Simulation summary

1. gallium aluminum nitride GaAl2N3 (I-4m2, No. 119), under 3 GPa pressure: DFT-PBEsol mean atomic volume 10.6 Å³/atom
2. AsSeBr (R3m, No. 160): SOGGA harmonic mean of the directional hole effective masses 0.636 m₀
3. magnesium copper carbide Mg2Cu6C (Fm-3m, No. 225): rev-vdW-DF2 mean atomic volume 12.9 Å³/atom
4. InGaBP3 (Imm2, No. 44): DFT-r2SCAN ρ_calc 4.258 g/cm3, average distance from each atom to its closest neighbor 2.244 Å, unit cell dimension a 3.684 Å, lattice constant b 3.685 Å, cell parameter along the c axis 16.56 Å, average P-site bond length (first coordination sphere) 2.274 Å
5. barium palladium aluminum silicide BaPdAlSi2 (I-4m2, No. 119), lattice fixed to that of CaPdAlSi2: DFT-PBEsol D(E) averaged from about 0.2 eV below to about 0.2 eV above EF 0.240 states/eV per atom, isotropically averaged Drude plasma energy 4.123 eV, ħω_p,ab 4.520 eV, unscreened plasma frequency along c 3.181 eV, ⟨ρλ⟩ (orientational average) 20.51 10⁻¹⁶ Ω m², product of resistivity and electron mean free path in the ab plane 18.13 10⁻¹⁶ Ω m²
6. PtFe2Pd (P4/mmm): EAM (force field) largest normal-mode wavenumber at the simulation cell's Brillouin-zone center 250.2 cm^-1
7. cadmium scandium sulfide CdSc2S4 (P-42m, No. 111): DFT-PBEsol conduction-band effective mass 0.37 m₀
8. strontium indium oxide Sr2InO4 (I4/mmm, No. 139): DFT-HSE06 bulk modulus K 108 GPa
9. ordered Sc0.25Al0.75N (R3m, No. 160), under biaxial strain of -0.75% in the (0001) plane: vdW-DF strain energy Es 1.622 meV atom⁻¹, average in-plane stress (σxx + σyy)/2 (tensile > 0) -2.977 GPa
10. Sr2Al3GaS4Se4 (Pm, No. 6): PBEsol+D3(BJ) harmonic mean of the directional hole effective masses 0.749 m₀
11. Sn2TaSe4Te2 (C2/m, No. 12): r²SCAN+D3(BJ) mean atomic volume 27.7 Å³/atom
12. Sc2Sn intermetallic (P6_3/mmc, No. 194): SevenNet-l3i5 (machine-learned potential) Voigt–Reuss–Hill shear modulus 20.54 GPa, Hill Young's modulus EH 55.71 GPa, C11 105.0 GPa, C12 67.29 GPa, C13 33.84 GPa, C33 104.2 GPa
13. Ge6SiC (R3m), -1% uniaxial strain along [0001]: optB86b-vdW calculated energy gap 0.00 eV
14. TaRh2Zn intermetallic (Fm-3m, No. 225): DFT-HSE06 mean atomic volume 14.5 Å³/atom
15. Cu8Ag intermetallic (I4/mmm, No. 139): DFT-PBEsol bulk modulus K 161 GPa
16. A15 V3Sn, -0.5% [110] uniaxial strain: DFT-HSE06 D(E) averaged from about 0.2 eV below to about 0.2 eV above EF 0.808 states/eV per atom, strain energy Es -0.034 meV atom⁻¹, uniaxial stress (+ tensile, − compressive) 0.034 GPa
17. B2PAs (P-4m2), +3% shear strain between [100] and [001]: Hartree-Fock calculated direct gap Eg,dir 7.705 eV
18. L21 Fe2GaV, -2.25% biaxial strain in (001), no Poisson relaxation: PET-MAD-S 1.6 (machine-learned potential) (remark: without LO-TO splitting) ω_max(Γ) 339 cm^-1
19. NbTiCN (P-6m2, No. 187): DFT-PBEsol bulk modulus K 284 GPa
20. CrB-type tantalum monoboride, shear strain of +1.5% between the [100] and [010] directions: revTPSS D(E) averaged from about 0.2 eV below to about 0.2 eV above EF 0.211 states/eV per atom, Fermi velocity averaged over the Fermi surface 6.572 10⁵ m/s
21. Sn3HfO8 (Immm): r²SCAN+rVV10 (remark: doubtful: it includes the strain energy of another functional's geometry) E_f -2.46 eV atom⁻¹
22. La2AuAl7 (P4mm): PET-OMAD-S (machine-learned potential) Voigt–Reuss–Hill shear modulus 31.94 GPa, Hill Young's modulus EH 83.84 GPa, C11 101.3 GPa, C12 57.49 GPa, C13 56.60 GPa, C33 131.0 GPa
23. barium platinum germanide BaPtGe3 (I4mm, No. 107): DFT-PBEsol basal-plane ρe-ph at 300 K 16.75 micro-ohm cm, 300 K lattice-scattering resistivity along c 25.13 micro-ohm cm, λe-ph 0.357, electronic mean free path at T = 300 K 9.983 nm
24. CdHgSeTe (Pm, No. 6): Stillinger-Weber (force field) bulk modulus K 47 GPa